First-principles data

## Sc2AlGaO6 (scandium aluminum gallium oxide) (space group R3)
DFT-PBE results
remark: doubtful: it includes the strain energy of another functional's geometry
enthalpy of mixing ΔH_mix from the R3 end members Sc3GaO6 and Al3GaO6: 19.74 meV/atom